Simulation summary

ScYAlInO6 [R3] was studied in SevenNet-0 (machine-learned potential), where its ΔEf equals -2.8 eV/atom.